First-principles data

With MACE-MPA-0+D3(BJ) (machine-learned potential), we obtain for Sr2CdI6 (P-31m, No. 162) (4.5 GPa) (remark: without LO-TO splitting) a maximum zone-center phonon frequency (no LO-TO splitting) of 165 cm-1.